Computed values

* NiF2 in Pbcn: r2SCAN+U largest local moment 1.75 μ_B, magnetic polarization J 0.00 T, energy of the lowest non-ferromagnetic order relative to the ferromagnetic state -18.1 meV per magnetic atom; vs experiment: NiF2 (rutile, P42/mnm): ordered moment = 2 μB (for Ni)
* TiFeB2O6 in Immm: r2SCAN+U largest local moment 3.51 μ_B, magnetic polarization J 0.00 T, energy of the lowest non-ferromagnetic order relative to the ferromagnetic state -7 meV per magnetic atom
* Fe5SiB2 in I4/mcm, (111) surface plane: PBEsol surface formation energy 2.89 J/m2
* Bi4InCuBa4 in Pnma: r2SCAN cell volume per atom 39.4 Å^3/atom
* Mn5PtAs2 in C2: r2SCAN+rVV10 formation enthalpy -0.36 eV/atom
* CoBiGeO5 in P21/c: r2SCAN+U+rVV10 density ρ 7.54 g/cm3
* Pa3Cr2Si3 in Cmcm: r2SCAN density ρ 9.63 g/cm3, energy of cohesion 5.44 eV/atom, electronic DOS g(EF) 0.898 per eV per atom
* ZnGeO2 in Pca21: r2SCAN density ρ 4.80 g/cm3, decomposition energy ΔEd (compound minus competing phases) 84 meV per atom, energy of cohesion 4.21 eV/atom
* NbMgAcBaO6 in F-43m: r2SCAN density ρ 7.20 g/cm3, energy of cohesion 6.38 eV/atom
* AlCr2 in P-3m1, (01-12) surface plane: r2SCAN+rVV10 surface formation energy 2.48 J/m2
* Mo5Ni3Cl24 in P-31m, u: 6.0: the RPA on the spins' coupling (on r2SCAN+U's orbitals) E_AFM − EFM (RPA) -70 meV per magnetic atom
* RuZnF7 in C2/m: r2SCAN+rVV10 calculated energy gap 1.66 eV
* zinc-blende MgSe: DD-RSH-CAM with spin-orbit coupling calculated energy gap 4.44 eV; vs experiment: band gap = 4.0 eV (zincblende)
* Pd14Co2S7 in P-43m: r2SCAN cell volume per atom 15.5 Å^3/atom
* KBa11Ti9V3N24 in Cmm2: r2SCAN shear modulus μ 47 GPa, modulus of elasticity 123 GPa
* Th4C5 in I-42d: r2SCAN net magnetization 0.00 μB per atom
* alpha-LiAlO2 in R-3m: r2SCAN calculated energy gap 7.47 eV
* Sb4Se5S in P-1: r2SCAN+rVV10 cell volume per atom 28.4 Å^3/atom
* In2Ge3O2 in P-421m: r2SCAN formation enthalpy -0.86 eV/atom
* NiPt in I41/amd, (213) surface: r2SCAN surface formation energy 1.90 J/m2
* SrI2 in P42/mnm: the relaxation of a second structure type (r2SCAN) calculated Kohn–Sham gap shift on going to the fluorite phase -0.69 eV, ΔV/V₀ (original structure → fluorite) -12.0 %
* HgAg2GeTe4 in I-4, (001) surface plane: r2SCAN+D4 (remark: may be polar) surface formation energy 0.38 J/m2
* HfSnTe3 in R-3: r2SCAN net magnetization 0.00 μB per atom
* Cu2NaSe2 in Amm2: r2SCAN+rVV10 cell volume per atom 19.6 Å^3/atom